Computed values

Within r²SCAN, Ho3CuGeS7 (P63) (T/K = 300) is found to have an a-axis κ_ph within one 100 nm crystallite of 1.2 W/(m K), a lattice thermal conductivity along the b axis within a single 100 nm grain of 1.2 W/(m K) and a lattice thermal conductivity along the c axis within a single 100 nm grain of 1.5 W/(m K).